DFT results

Formula  Space group  Case  Theory  Remark  Result
AlSb  F-43m  Si on Al's site, charge +1, no free-carrier scattering, 1e20 defects/cm³  PBEsol (partly with r²SCAN force constants) + T-matrix and Boltzmann transport  the same calculation in r2SCAN missed its lab check on dopants that give free carriers; the defect's scattering is probably a little low  lattice thermal conductivity at 200 K 54.1 W/(m K); lattice thermal conductivity at 400 K 25.0 W/(m K); lattice thermal conductivity at 600 K 15.6 W/(m K)
amorphous HfO2 with 6.7 OH per nm²  -  reaction C3H9OSi* + H* → C3H10OSi at a full inhibitor layer of chlorotrimethylsilane (bound by SiMe3Cl + H* → SiC3H9* + HCl; 2.5 per nm²), 1.19 nm² cell  transition-state theory on ωB97M-V//r²SCAN+rVV10  r2SCAN+rVV10 missed its lab check on layers' densities and losses; one patch of a glass that a learned potential made  log10 of the net rate per site in s⁻¹, ignoring competing reactions (150 °C) -8.8; log10 of the net rate per site in s⁻¹, ignoring competing reactions (250 °C) -3.6; log10 of the net rate per site in s⁻¹, ignoring competing reactions (350 °C) -0.2; log10 of the net rate per site in s⁻¹, ignoring competing reactions (450 °C) 2.3
the aqueous half-reaction [CrO2(OH)2] + 2 H2O + 3 H⁺ + 3 e⁻ ⇌ [Cr(OH)3(H2O)3]  -  -  r²SCAN-D4/SMD//B3LYP-D4 with 12 explicit outer waters  the method's mean absolute error on like measurements is 0.30 V; a species often fell apart among outer waters  standard reduction potential vs SHE 0.90 V
reaction SiH3N(CH3)2* → SiH2N(CH3)2* + H* on Co/Si-terminated CoSi(100) precovered with 1.3 iPr-amd per nm²  -  1.56 nm² cell, iPr-amd: N,N'-diisopropylacetamidinate  optB88-vdW//rev-vdW-DF2  the same calculation in rev-vdW-DF2 missed its lab check on clean surfaces' barriers; the clean surface's cell may differ in width  energy of the transition state less that on the clean surface, both relative to the gas 0.76 eV
HF* on O-precovered Rh(111), 11.9 O nm⁻²  -  1.01 nm² cell  optB88-vdW//rev-vdW-DF2  the same calculation in rev-vdW-DF2 missed its lab check on clean surfaces  adsorption energy (negative if bound) -0.24 eV; change in adsorption energy from the clean surface (positive if weaker) -0.03 eV
SiO$_{2}$/Si(001) (model 3)  -  O atom (bonded to 2 Si at 1.64 to 1.65 Å with an angle of 141°; 0.4 Å into the Si from the interface) in a stack  r²SCAN ΔSCF on HSE06 geometries  atoms' shifts narrowly missed their lab check; one small model of the interface; includes this model's interface dipole  core-level O 1s binding-energy shift (relative to the mean line inside the amorphous SiO2) -1.37 eV
BN  F-43m  P on N's site  HSE06  -  zero phonon line (electron capture at charge +1) 5.44 eV; relaxation energy (electron capture at charge +1) 0.60 eV; mean phonon energy (electron capture at charge +1) 140 meV; lower bound on the Huang Rhys factor (electron capture at charge +1) 4.3; classical barrier to nonradiative capture (electron capture at charge +1) 9.81 eV; emission peak if radiative (electron capture at charge +1) 4.84 eV
a 4-atom Ag cluster on bare TiC(100)  -  lowest flat-lying form  r²SCAN+rVV10  -  shortest Ag-Ag distance within the cluster 2.71 Å; shortest distance to a surface C atom 2.16 Å; net Bader charge on the cluster 0.23 e; net Hirshfeld spin moment on the cluster 0.0 μB; adhesion energy against the free cluster frozen in this shape (positive if bound) 4.71 eV
monoclinic ZrO$_{2}$  P2$_{1}$/c  H$_\text{i}$–Si$_\text{Zr}$ center, charge +1, C1 symmetry, local vibrational mode: the 3rd highest of 6, mainly a stretch of O-Si  PBEsol at r²SCAN's lattice  its lab check passed, but had no case like this  harmonic wavenumber 914 cm-1
AlN(0001), with NH2 on three in four of the top Al atoms and NH3 on the rest  -  reaction N-H* + Mo(MeCp)(CO)2(NO) → N-Mo(CO)2(NO)* + MeCpH (Mo(MeCp)(CO)2(NO) = dicarbonyl(methylcyclopentadienyl)(nitrosyl)molybdenum), 1.00 nm² cell  ωB97M-V//r²SCAN+rVV10  not checked against measurements; the polar slab has an unscreened field  reaction energy (from the separated reactants to the separated products) 0.25 eV; reaction energy (from the separated reactants to the separated products, with the surface annealed) -0.04 eV
wurtzite GaN with 8.33% Mg and 8.33% Hf on the cation sublattice  -  stress-free, one quasi-random Ga40Mg4Hf4N48 cell, lowest unconstrained path found for polarization reversal in 48 formula units  HSE06 on r²SCAN+rVV10 geometries  -  computed band gap (at the transition state) 2.89 eV
amorphous InGaZnO4  -  O atom (bonded to 1 Ga and 3 Zn; 3.22 Å from the defect) at an O vacancy holding two H (charge +2; as one H on metal and a hydroxyl; the missing O was bonded to 2 In, 1 Ga and 1 Zn; nearest metals In at 2.0 Å, Zn at 2.1 Å, Ga at 2.3 Å, In at 2.8 Å and Zn at 3.2 Å)  LAK on r²SCAN geometries  such values missed their lab check; a learned potential made the glass  quadrupole coupling C_Q of ¹⁷O 4.44 MHz